Computed values

Calculations on the band of the bend of OH bonded to Si (mixed with the Si-O stretch of OH bonded to Si; motion of the slab's own bonds; the lower in wavenumber of 2 such; one mode per cell) at the reacting site before the step O-SiMe3* + AlMe3 → O-AlMe2* + SiMe4 (earlier: SiMe3(NMe2) binds at O-H and loses NMe2 as HNMe2) on α-cristobalite SiO2(101) with 4.9 single silanols per nm² (1.6 nm² cell) with r2SCAN+rVV10 (remark: not checked against measurements) yield an infrared intensity (per cell, field normal to the surface) of 0.4 km/mol.